Simulation summary

RuO2 adsorbed on Ru(0001) precovered with 9.8 O per nm², 1.02 nm² cell | r2SCAN+rVV10//rev-vdW-DF2 (remark: the same calculation in rev-vdW-DF2 missed its lab check on clean surfaces) | E_ads (negative if bound) -4.26 eV | adsorption energy penalty vs. the clean surface (positive = weaker binding) 1.25 eV
diamond cubic silicon, vacancy–Al defect pair (VSi–AlSi), charge -2, spin 1/2, about C2h symmetry, nucleus: Si with 3 Si at 2.35 to 2.41 Å and 1 Al at 2.74 Å, with the most spin, mean of 4 alike | HSE06 hybrid DFT | net spin within the atom's Voronoi cell 0.140 electrons | PAW-sphere s spin population of the atom 0.018 electrons | p contribution to the site's PAW-sphere spin magnetisation 0.051 electrons
vanadium in Im-3m, H–vacancy complex, exposed to H2 gas at 1 bar, equilibrium vacancy population, compound formation suppressed | RPBE on rescaled r2SCAN geometries (remark: not checked against measurements; run without spin, though r2SCAN would give the crystal moments) | base-10 logarithm of the solid solubility of hydrogen at 100 °C in atoms per matrix atom -27.2 | base-10 logarithm of the solid solubility of hydrogen at 400 °C in atoms per matrix atom -16.3 | base-10 logarithm of the solid solubility of hydrogen at 800 °C in atoms per matrix atom -11.2
the reaction N2* → 2 N* on Rh(111) | harmonic transition-state theory on rev-vdW-DF2 (remark: this method missed its lab check on barriers) | 200 °C forward rate constant, log10(k/s⁻¹) -10.5 | 300 °C forward rate constant, log10(k/s⁻¹) -6.6 | 400 °C forward rate constant, log10(k/s⁻¹) -3.8 | log10(k_rev/s⁻¹) at 300 °C, per site at unit coverages -8.3 | log10 of the reactive sticking coefficient at 300 °C -16.7
Al_5 on clean GaN(10-10), most stable 3D or vertical isomer | r2SCAN+rVV10 | shortest intracluster Al–Al distance 2.52 angstrom | shortest bond length to surface N 1.85 angstrom | Σm_Hirshfeld over the cluster atoms (spin only) 0.3 μ_B | energy to detach the cluster from the support with its shape held frozen (positive if bound) 9.78 eV
one Pb adatom on free-standing monolayer h-BN with a Stone-Wales defect, adatom arriving from the upper side, at its relaxed position | r2SCAN+rVV10 (remark: this method missed its lab check; the atom heals the defect) | z (mid-plane of the sheet = 0) 2.19 angstrom
initially clean Pt(111) after adsorption of 7.5 I atoms per nm², lateral cell area of 0.80 nm² | r2SCAN+rVV10 (remark: a rebuilt layer, which a real surface needn't reach; r2SCAN+rVV10's magnetism here may be an artefact) | broken back-bond count per simulation cell 9
a-SiO2 surface with OH coverage of 4.1 nm⁻², etch step (*O)SiF3 + CF4(g) → *OCF3 + SiF4(g) (CF4 breaking the last Si-O back bond; once the site has reacted with 2 HF), reacting Si initially has nearest neighbors F at 1.56, 1.57 and 1.57 Å and O at 1.60 Å and loses its bond to the one at 1.60 Å, 1.45 nm² cell | HSE06-D3(BJ)//r2SCAN+rVV10 (remark: r2SCAN+rVV10 missed its lab check on barriers; one patch of a glass that a learned potential made; one site of one small amorphous model; the surface is metastable, as it has a lower form) | forward barrier from the adsorbed state 2.99 eV | TS energy relative to isolated reactants 2.82 eV | E_a,rev (from adsorbed products) 2.86 eV | ΔE_overall (maximum of later-state minus earlier-state energy, incl. desorption) 2.99 eV
gaseous Si(allyl)Cl3, name: (allyl)trichlorosilane | binary-encounter-Bethe (BEB) theory on Hartree-Fock orbitals with an ωB97M-V threshold (remark: not checked against measurements) | maximum total electron ionization cross section σ_max 18.3 Å² | electron energy at the ionization cross section maximum 73 eV
otherwise clean Si0.5Ge0.5(001)-2×1, strained to the lattice of Si (−2.0%), reaction Si2H5* → SiH(SiH3)* + H* (decomposition of an adsorbed fragment; the group's H moves to a surface Si atom that is three or more bonds from its site, and its Si atom bonds to a surface Si atom that is bonded to its site) at the two atoms of one dimer (Si-Si2H5 and Si-H), 2.36 nm² cell | RPBE//r2SCAN+rVV10 (remark: r2SCAN+rVV10 missed its lab check on barriers; a lower path may exist; a spin crossing wasn't calculated; a structure isn't fully relaxed; one random arrangement of the alloy) | activation energy E_a 1.14 eV | backward reaction barrier 0.47 eV | energetic span δE, max(E_j − E_i) with state j after state i 1.21 eV
gaseous GeMeBr3, name: tribromo(methyl)germane | ωB97X-D3(BJ) | Hirshfeld charge of the germanium atom 0.36 e | Hirshfeld charge on the CH₃ ligand -0.01 e | Hirshfeld charge on each Br atom -0.12 e
clean tungsten (110) surface, reaction HfCpCl3 → Hf(C5H5)Cl2* + Cl* (HfCpCl3 = trichloro(cyclopentadienyl)hafnium) at a full inhibitor layer of butanethiol (bound by BuSH → C4H9* + S* + ½ H2; 2.7 per nm²), lateral cell area: 1.48 nm² | r2SCAN+rVV10 (remark: not checked against measurements; the inhibitors move aside, over an unknown barrier) | ΔE_rxn (separated reactants → adsorbed products) 0.20 eV
a-InGaZnO4 at a low density of 5.24 g/cm³, Ga atom (with a share of the trapped electrons; neighbours O at 1.85, 1.92 and 1.93 Å; nearest metal Ga at 2.42 Å; 3.63 Å from the defect) at interstitial H (charge -1; as a hydroxyl; nearest metals Zn at 2.5 Å, Ga at 2.7 Å, In at 2.9 Å, Ga at 3.3 Å and Ga at 3.6 Å) | r2SCAN meta-GGA (remark: a learned potential made the glass; metals trap two of the electrons, and in HSE06 such forms are almost never as stable as charge +1; includes a lasting rearrangement of the glass) | change in atomic-sphere s occupancy Δn_s (same atom, with the defect minus without) 0.10
a shorted capacitor of tetragonal (P4mm) KNbO3 (001) between Al(001) electrodes, 17 cation planes thick, ending in KO, fcc Al strained to fit the film, abrupt single-domain model | r2SCAN+rVV10 (remark: this method missed its lab check; an electrode reconstructed; sensitive to the k-mesh; carriers spilled into the film in r2SCAN+rVV10, so barriers and fields reflect a pinned band edge, not the interface; includes any change in the interface's bonding) | Φ_n(P away from electrode) − Φ_n(P toward electrode) 0.25 eV | thick-film-scaled ΔΦ_B for electrons (P away from electrode − P toward electrode) 0.47 eV | effective screening length of the metal–ferroelectric interface 0.055 angstrom
amorphous Si36N22C28H54 (SiCN:H, [H] = 39 at.%), one H2 molecule, energetically preferred site in one glass model, centered 2.2 Å from the nearest atom of the unperturbed network, closest approach H–H at 2.17 Å | PBE0-D3(BJ) on r2SCAN+rVV10 geometries (remark: not checked against measurements; the glass is a bond-switching model) | incorporation energy relative to the isolated gas species (negative if bound) -0.16 eV
the gas-phase dissociative electron attachment e⁻ + ScCl3(CO) → ScCl2(CO)⁻ + Cl | r2SCAN-D4//ωB97X-D3(BJ) (remark: not checked against measurements; a ground state's spin is unsure) | 0 K thermochemical threshold energy 3.11 eV